First-principles data

formula  symmetry  theory  dense-line contrast of the mask [%]  two-pitch best-focus delta of the mask [nm]
Al5 Ba1 Cu1 Pd1  P4mm  Meep, on r2SCAN  93.7  14.9
cubic Laves phase HfW2  -  Meep, on r2SCAN  95.7  5.6
Ga1 Hf1 Ru1  P-62m  Meep, on r2SCAN  95.3  6.6
S6 Sc4 Y1  Cmcm  Meep, on r2SCAN  98.6  6.3
Ca1 Cu3 O12 Ti4  Im-3  Meep, on r2SCAN with the gap of HSE06  99.4  7.0
Al2 C2 N1 Ti5  R-3m  Meep, on r2SCAN  93.4  7.8
Ge2 Mn3 Ni7  I4/mmm  Meep, on r2SCAN  95.4  8.2
Ca7 In3 N2  Cmmm  Meep, on r2SCAN  95.0  15.4